When HF2⁻-induced Si–O bond breaking in the oxidized-SiGe model compound SiF3-OGe(OH)3 in water (microsolvated by 3 extra waters, 1 mol/L etchant, associative route) is calculated with ωB97M-V/SMD//B3LYP-D4 (remark: this method missed its lab check; no saddle was found, so a constrained structure stands in for it), the electronic energy of the first transition state (Si-F bond formation) relative to the separated reactants is -52.7 kJ mol⁻¹. We ran r2SCAN-D4/SMD//B3LYP-D4 on the aqueous cleavage of the Zn-O bond of Zn(OH)(H2O)2-OZn(OH)(H2O)2 (a cluster model of an oxide of In, Ga, Zn or Sn, such as IGZO or ITO) by Cl⁻ (3 additional explicit water molecules, 1 M etchant, pathway in which the metal first binds the incoming group) (remark: this method missed its lab check; the metal has fewer neighbors than in many solids, so may react far more easily than its film; the metal may hold too few waters; ωB97M-V's barriers on metals are below measured ones; forms with a further bridge, which can be much lower, were left out) and found that its Δ‡G at 25 °C (greatest increase from the reactants or any preceding local minimum) is 34.2 kJ mol⁻¹ and its decadic logarithm of the Eyring–Polanyi rate per bond in s⁻¹ at 25 °C with etchant at 1 mol dm⁻³ is 6.8. When an N atom (bonded to 5 Ti at 2.01 to 2.12 Å; 3.0 Å from the defect's centre; 2.2 Å into the electrode from the electrode's outer plane) at F on N's site (in the electrode's outer plane) in a stack of amorphous HfO2 between TiN(001) electrodes with 5.2 more O per nm² is calculated with r2SCAN ΔSCF (remark: atoms' shifts narrowly missed their lab check; one small model of the interface; the stack has a lower, rebuilt form; includes a wider rearrangement of the stack; atoms move off their sites), the N 1s CLS vs. the same atom with the defect absent is -0.45 eV. When an O atom (bonded to 1 In, 1 Ga and 2 Zn; 3.10 Å from the defect) at interstitial H (charge -1; as a hydroxyl; nearest metals Ga at 2.6 Å, Zn at 2.6 Å, Zn at 2.7 Å, In at 3.0 Å and Ga at 3.2 Å) in amorphous InGaZnO4 is calculated with r²SCAN (remark: such values missed their lab check; a learned potential made the glass; it may ionize in a larger cell; metals trap two of the electrons, and in HSE06 such forms are almost never as stable as charge +1; includes a lasting rearrangement of the glass), the oxygen-17 quadrupolar coupling C_Q is -2.81 MHz and the ηQ is 0.87. We ran r2SCAN+rVV10 on the reaction O-H* + MoCp2H2 → O-MoH2(C5H5)* + CpH (MoCp2H2 = bis(cyclopentadienyl)dihydridomolybdenum) on amorphous WO3 with 4.1 OH/nm² (model of the native oxide on W) (1.46 nm² supercell) (remark: this method missed its lab check on barriers; one patch of a glass that a learned potential made) and found that its activation barrier relative to the adsorbed state is 0.96 eV and its TS energy relative to separated reactants is -0.39 eV. When F⁻ coordination to aqueous [Mg(H2O)6]²⁺ forming [MgF(H2O)5]⁺ and releasing H2O is calculated with LC-ωPBE-D3(BJ)/SMD//B3LYP-D4 with no outer waters (remark: the same calculation in ωB97M-V/SMD missed its lab check; the method's mean absolute error on like measurements is 8.8 log units), the log10 of the stability constant at 25 °C is 13.1. When the gas-phase dissociation (CF3)2CHOH⁻ (rearranged) → CF3CH(O)CF3⁻ + H (parent molecule: hexafluoroisopropanol) is calculated with ωB97M-V//ωB97X-D3(BJ) (remark: not checked against measurements), the ΔE_diss(0 K) is 1.46 eV. When the reaction O-H* + Ru(tmm)(CO)3 → O-Ru(CO)3(tmm·H)* (Ru(tmm)(CO)3 = tricarbonyl(trimethylenemethane)ruthenium) at a full inhibitor layer of ethanol (bound by EtOH + OH* → C2H5O* + H2O; 5.9 per nm²), less one molecule per cell, on amorphous HfO2 with 6.7×10¹⁴ OH/cm² (1.19 nm² supercell, gas pressure 10 Pa) is calculated with transition-state theory on rev-vdW-DF2//r2SCAN+rVV10 (remark: not checked against measurements; from a constrained structure, not a true saddle; one patch of a glass that a learned potential made; the product can fall back, so it assumes a further step that takes 1 s; with estimated vibrations), the lg(r_net / s⁻¹) per site, competing pathways excluded, T = 150 °C is -33.3, the lg(r_net / s⁻¹) per site, competing pathways excluded, T = 250 °C is -29.7 and the lg(r_net / s⁻¹) per site, competing pathways excluded, T = 350 °C is -27.3. We ran optB88-vdW//r2SCAN+rVV10 on an inhibitor layer of methoxytrimethylsilane (bound by SiMe3(OMe) + H* → SiC3H9* + CH4O) on amorphous Al2O3 with 7.2×10¹⁴ OH/cm² (1.11 nm² supercell) (remark: r2SCAN+rVV10 missed its lab check on layers' densities and losses; one patch of a glass that a learned potential made; sensitive to the site; the slab has a lower form; this layer may not form) and found that its ΔE_rxn per added molecule, 0 → 0.9 nm⁻² is -0.57 eV, its ΔE_rxn per added molecule, 0.9 → 1.8 nm⁻² is -0.66 eV, its ΔE_rxn per added molecule, 1.8 → 2.7 nm⁻² is -0.52 eV and its ΔE_rxn per added molecule, 2.7 → 3.6 nm⁻² is 0.14 eV. We ran LDA on a superlattice of alternating rutile TiO2 and HfO2 layers in the (110) orientation (cation planes per layer: 3 and 1 alternating, stress: 0, space group: Pm, axes: ideal rutile cell, a ≤ b) (remark: the same calculation in r2SCAN+rVV10 missed its lab check; the rutile cell can't hold a distortion that may lower it; the cell is polar, so this may be a frozen ferroelectric's response; its symmetry isn't settled; undoped rutile TiO2 comes out much too soft) and found that its wavenumber of the soft transverse optical phonon polarised along a is 128 cm-1, its frequency of the b-polarised soft phonon is 128 cm-1, its soft-mode frequency ωs in the c direction is 46 cm-1, its a-axis soft-mode contribution normalized to the a-axis ionic dielectric constant is 0.58, its relative contribution of the soft mode to the lattice dielectric constant along b is 0.58 and its relative weight of the soft mode in the phonon part of the permittivity (E ∥ c) is 0.26. We ran transition-state theory on rev-vdW-DF2//r2SCAN+rVV10 (no better than guessing on published processes) on the initial uptake of (2,4-dimethylpentadienyl)(ethylcyclopentadienyl)ruthenium after the inhibitor trimethoxy(propyl)silane (100 Pa; a layer with a one-molecule gap in each cell wherever it stays) on bare Ru(0001) versus amorphous SiO2 with 4.1 OH per nm² (precursor at 10 Pa) (remark: this method missed its lab check on sticking probabilities; first steps on ideal surfaces, not a film's selectivity; one patch of a glass that a learned potential made; the slab has a lower form; this approach missed its lab check on selectivity; uptake on SiO2 is rough) and found that its orders of magnitude by which uptake on Ru(0001) is faster than on SiO2 at 250 °C is 8.1 and its orders of magnitude by which uptake on Ru(0001) is faster than on SiO2 at 350 °C is 6.6. When interstitial H near the interface of nitrided SiO2 on 4H-SiC(11-20) (6.8 Å into the 4H-SiC from interface 2, bonded to 1 C at charge +1, bonded to 4 Si at charge -1) is calculated with HISS (remark: one site in one model; the same calculation in HSE06 missed its lab check), the trap energy ET − EV for the +1/-1 transition, with EV of 4H-SiC is 2.15 eV. When the reaction SiHCl(g) → SiHCl* (addition to dangling bonds; one Si atom bonds to the bare site) at a bare C atom at a step's edge on H-precovered 4H-SiC(0001) surface with bilayer steps, bare only where the reaction needs open sites (C-H at a neighbouring site, 2.62 nm² periodic surface cell) is calculated with HSE06-D3(BJ)//r2SCAN+rVV10 (remark: not checked against measurements), the ΔE_rxn from the separated reactants to the product is -2.71 eV. When the SiH2(NH2) + H⁻ channel of DEA to gaseous SiH3(NH2) is calculated with r2SCAN-D4//ωB97X-D3(BJ) (remark: not checked against measurements), the thermodynamic threshold energy at 0 K is 2.95 eV. When the reaction OH(surface) + HCl(g) → Cl(surface) + H2O(g) on α-quartz SiO2(0001) terminated by 9.7 geminal silanols per nm², after OH → Cl exchange of 9.7 per nm² (1.44 nm² surface cell) is calculated with RPBE//r2SCAN+rVV10 (remark: not checked against measurements; a rebuilt layer, which a real surface needn't reach), the mean ΔE_rxn from zero up to this coverage is 0.55 eV and the average ΔE of reaction over the coverage range from 6.3 per nm² to the present coverage is 0.77 eV. When Si (elemental silicon) (space group Fd-3m) (pulled along [111] under a steady isostatic pressure of 4 GPa, otherwise free to deform, stress and strain zeroed after pressurization) is calculated with r²SCAN, the min. Si-Si distance at max. stress (neighbors defined at zero strain) is 2.35 Å and the largest separation of initially neighboring silicon atoms at the highest stress reached is 2.75 Å. When a surface Ti atom (bonded to 5 N, and to O of the adsorbate; 0.1 Å below the adsorbate-free surface's top heavy atom) beside intact adsorbed AlMe2(OiPr) on bare TiN(100) (coverage 0.86 per nm²) is calculated with r2SCAN on r2SCAN+rVV10 geometries, the ground-state Bader charge of Ti is 1.89 e and the Bader charge on core-ionised Ti, counting the hole's positive charge is 1.51 e. We ran r²SCAN on Hf0.5Zr0.5O2:Lu (Pca2₁, 6.25% cation-site substitution, 1.56% of O sites vacant for charge balance) (biaxially strained (+2%) (111) film, one Hf15Zr15Lu2O63 special quasi-random supercell, monodomain state, direction 1 the long axis and direction 3 the polar axis, with P measured from fluorite) (remark: not checked against measurements) and found that its effective piezoelectric coefficient d33,f of a clamped film along the film normal is 0.21 pm/V. We ran ωB97X-D3(BJ) on gaseous TaCl2⁻ (triplet, anion of: tantalum dichloride) (remark: a ground state's spin is unsure) and found that its Ta Hirshfeld charge is -0.34 e, its Hirshfeld charge q(Cl) per atom is -0.33 e, its spin population (Hirshfeld) of the tantalum atom is 1.98 and its Hirshfeld spin population on each Cl atom is 0.01. We ran r2SCAN+rVV10 on the reaction N-H* + MoCl5 → N-MoCl4* + HCl at a full inhibitor layer of 2,2,6,6-tetramethyl-3,5-heptanedione (enol) (bound by Hthd + NH2* → C11H19O2* + NH3; 1.7 per nm²) on a-Si3N4 with 4.3 NH2/nm² and 4.3 NH/nm² (1.16 nm² supercell) (remark: not checked against measurements; its edge-sharing tetrahedra may be unusually reactive; one patch of a glass that a learned potential made; the by-product is still bonded; the slab has a lower form) and found that its reaction energy ΔEr from isolated reactants to the intermediate before by-product release is 0.82 eV. We ran r2SCAN+rVV10 on bulk polar orthorhombic (Pca21) Hf0.5Zr0.5O2 (remark: not checked against measurements) and found that its volume per cation is 33.46 Å³ and its total energy relative to the bulk m-phase (P21/c) is 38.7 meV per cation. We ran DD-RSH-CAM on W_Al in Al3N4Y (space group Cm) (atomically ordered alloy, substitution at the 2a Wyckoff site, 4 neighbouring N atoms, average site–N distance 1.96 Å) and found that its ZPL (h⁺ capture at q = +2) is 2.31 eV, its Franck-Condon shift dFC for capture of a hole by a center of charge +2 is 0.87 eV, its mean phonon energy of the q → q + 1 hole-capture transition with q = +2 is 74 meV, its lower bound on the electron–phonon coupling strength (Huang–Rhys S) for hole capture at defect charge +2 is 11.9, its classical barrier for nonradiative hole capture in charge state +2 is 0.59 eV and its Eem (radiative h⁺ capture, initial charge +2) is 1.44 eV. When a two-atom system of uncharged K and Xe in free space (lowest electronic state found, head-on collision, vs. center-of-mass energy) is calculated with scalar-relativistic PBE0 (remark: not checked against measurements), the minimum approach distance at an energy of 1000 eV is 0.606 Å and the minimum approach distance at an energy of 3000 eV is 0.4128 Å. We ran r2SCAN-D4//PBE0-D3(BJ) on the gas-phase reaction LaCp2(iPr) → LaCp2 + iPr (remark: not checked against measurements) and found that its DH_298 (bond dissociation enthalpy) is 214.6 kJ mol⁻¹. When tetragonal (P42/nmc) ZrO2 with Ti on 12.5% of the cation sites (clamped to the polar phase's (001) plane at 0% biaxial strain, in its own lowest orientation, one quasi-random Zr28Ti4O64 cell) is calculated with HSE06 on r2SCAN+rVV10 geometries (remark: not checked against measurements; the tetragonal cell is distorted, and is tetragonal only on average), the calculated energy band gap (counting any defect levels) is 4.90 eV. We ran LAK on r2SCAN geometries on the metal atom (of those within 4 Å) whose 1s level changes most at interstitial H (charge +1) in amorphous indium gallium zinc oxide with an atomic ratio of In:Ga:Zn = 2:1:2 (remark: such values missed their lab check, which had only other elements; a learned potential made the glass; some sites include a lasting rearrangement of the glass) and found that its mean absolute nuclear quadrupole coupling constant C_Q of indium-115 across 6 sites where that atom is indium is 211 MHz, its lower end of the range of ¹¹⁵In C_Q magnitudes at 6 indium sites is 133 MHz, its maximum magnitude of the ¹¹⁵In quadrupolar coupling constant C_Q over 6 In sites is 334 MHz, its 1σ spread in the magnitude of C_Q(¹¹⁵In) across 6 In sites is 82 MHz, its average absolute ¹¹⁵In quadrupole coupling constant C_Q for the 3 sites where In is bonded to 5 O is 261 MHz and its average absolute ¹¹⁵In quadrupole coupling constant C_Q for the 3 sites where In is bonded to 6 O is 161 MHz. When the reaction Ru(tmm)(CO)3* → Ru(CH2C(CH)CH2)(CO)3* + H* on Ru(0001) precovered with 10.1 H per nm² (1.59 nm² cell, tmm: trimethylenemethane) is calculated with optB88-vdW//rev-vdW-DF2 (remark: the same calculation in rev-vdW-DF2 missed its lab check on clean surfaces' barriers; an adsorbed state may be short-lived; the search may have missed a lower arrangement of the layer), the Ea from the adsorbed reactant is 0.29 eV. When w-Al0.83Sc0.17N:In with In at 16.7% of cation sites (zero stress, one Al32Sc8In8N48 special quasirandom structure (SQS)) is calculated with HSE (remark: this method missed its lab check), the calculated energy band gap (counting any defect levels) is 3.99 eV. We ran ωB97M-V//ωB97X-D3(BJ) on the CuI + I⁻ channel of DEA to gaseous CuI2 (remark: not checked against measurements; the double hybrid and the other functionals disagree) and found that its thermodynamic threshold energy at 0 K is -1.44 eV. When an O vacancy near the interface of HfO2/SiO2 on the (001) surface of Si (0.5 Å into the amorphous SiO2 from interface 2, the first interface of SiO2 with HfO2, at a site bonded to 2 Hf + 1 Si) is calculated with r²SCAN (remark: one site in one model; shallow levels aren't counted; the defect moves or rebonds away from this site), the thermodynamically stable charge state with the Fermi level at the Si valence band maximum is 2 e and the stable charge state at the Si CBM is 0.00 e. When H3O⁺-promoted hydrolysis of the Ge–O bond of the SiGe oxide model cluster Ge(OH)3-OSi(OH)3 in water (microsolvated by 3 extra waters, 1 mol/L etchant, associative route) is calculated with ωB97M-V/SMD//B3LYP-D4 (remark: this method missed its lab check; the change with temperature is unreliable; probably too high, as the hydronium must stay beside the bond), the Δ‡G at 80 °C (greatest increase from the reactants or any preceding local minimum) is 76.6 kJ mol⁻¹, the decadic logarithm of the Eyring–Polanyi rate per bond in s⁻¹ at 80 °C with etchant at 1 mol dm⁻³ is 1.5, the Δ‡G at 160 °C (greatest increase from the reactants or any preceding local minimum) is 96.1 kJ mol⁻¹ and the decadic logarithm of the Eyring–Polanyi rate per bond in s⁻¹ at 160 °C with etchant at 1 mol dm⁻³ is 1.4. When a single Ru adatom at an A step (with a square microfacet) of Cu(111) is calculated with r2SCAN+rVV10 (remark: this method missed its lab check on metal adatoms; the adatom is metastable, as it's lower once it enters or rearranges the surface), the step-foot adsorption energy, E_ads = E(slab+atom) − E(slab) − E(atom) is -4.482 eV.